Calculated properties

Compound & Symmetry & Method & Field gradient Vzz (Ta) [×10²¹ V/m²] & Field gradient's asymmetry (Ta) & Quadrupole coupling size (Ta) [MHz] & Highest NQR line (Ta) [MHz] \\
\hline
intermetallic TaPd$_{7}$ & I4/mmm & r²SCAN & -3.58 & 0.00 & 274 & 58.7 \\